Simulation summary

Within AM05, Ga replacing Ge (Ga_{Ge}) in Au1 Ca1 Ge1 Y1 (F-43m, no. 216) (1 of 8 replaced) (remark: doubtful: it includes the strain energy of another functional's geometry) is found to have a substitution energy of 0.23 eV.